Computed values

r2SCAN+U shifted to the HSE06 gap predicts that Mn$_2$ZrGe$_4$O$_{12}$ (space group #125) has a threshold energy for direct absorption of 1 per micrometer of 4.40 eV, a calculated absorption onset energy minus bandgap of 1.01 eV, a threshold energy for direct absorption of 10 per micrometer of 5.34 eV, a 589 nm absorption coefficient due to k-conserving transitions of 0.00 per μm and a photovoltaic efficiency limit of a 0.5 μm film from direct optical transitions of 0.2 %.